Simulation summary

HSE06-D3//r2SCAN+rVV10 predicts that SiCl4 adsorbed on hydroxylated monoclinic HfO2(-111), with 2.3 terminal OH, 2.3 bridging OH and 2.3 H2O per nm² (coverage 0.76 per nm², intact) (remark: not checked against measurements; at best metastable, as a reacted form is lower in r2SCAN+rVV10; a bond of the surface opens) has a ΔE_ads (negative means binding) of -1.62 eV.
optB88-vdW//rev-vdW-DF2 gives H2 adsorbed on Ru(0001) precovered with 2.5 (Cp) per nm² (1.59 nm² cell) (remark: the same calculation in rev-vdW-DF2 missed its lab check on clean surfaces; an adsorbed state may be short-lived) a binding energy to the surface (negative if bound) of -0.35 eV.
rev-vdW-DF2//r2SCAN+rVV10 gives SiH2(NHtBu)2 adsorbed on α-cristobalite SiO2(101) with 4.9 Si-CH3 per nm² (molecular adsorbate, areal density 0.61 nm⁻²) (remark: not checked against measurements) a ΔE_ads (negative means binding) of -0.47 eV.
r2SCAN+rVV10 predicts that Si2Cl6 on Si(110) terminated by one H atom per surface Si atom (molecular adsorbate, areal density 0.80 nm⁻²) (remark: not checked against measurements) has a ΔE_ads (negative means binding) of -0.37 eV.
rev-vdW-DF2//r2SCAN+rVV10 gives MoOCl4 adsorbate on non-crystalline Al2O3 with an areal density of 7.2 OH groups per nm² (molecular adsorbate, areal density 0.90 nm⁻²) (remark: not checked against measurements; one small patch, and a learned potential made the glass; the surface is metastable, as it has a lower form) a ΔE_ads (negative means binding) of -1.37 eV.
RPBE//rev-vdW-DF2 gives H2/C54-TiSi2(131) (Si/Ti-terminated, axis convention a < b < c) (remark: the same calculation in rev-vdW-DF2 missed its lab check) a binding energy to the surface (negative if bound) of -0.17 eV.
RPA@PBEsol//r2SCAN+rVV10 gives TiCl4 adsorbed on single-layer WSe2 without a substrate (molecular adsorbate, areal density 0.66 nm⁻²) (remark: not checked against measurements) a ΔE_ads (negative means binding) of -0.39 eV.
vdW-DF2 gives hexafluoroacetylacetone (enol) adsorbed on bare NiSi(010), in the setting Pnma, whose b is the shortest axis (molecular adsorbate, areal density 0.89 nm⁻²) (remark: not checked against measurements; the thin slab distorts; the surface is metastable, as it has a lower form) a ΔE_ads (negative means binding) of -1.14 eV.